Calculated properties

At the transition-state theory on optB88-vdW//r2SCAN+rVV10 level, the reaction CoCp2 → Co(C5H5)* + C5H5* (CoCp2 = bis(cyclopentadienyl)cobalt) on clean Co(0001) surface (10 Pa gas pressure, 0.84 nm² cell) (remark: r2SCAN+rVV10 missed its lab check on sticking probabilities; crowded by its periodic images; from a constrained structure, not a true saddle; the adsorbed molecule has a nearly broken bond; with estimated vibrations) shows an Arrhenius activation energy referenced to the adsorbed state at 250 °C of 0.64 eV and a log10 of the rate constant from the adsorbed state in s⁻¹ at 250 °C of 6.8.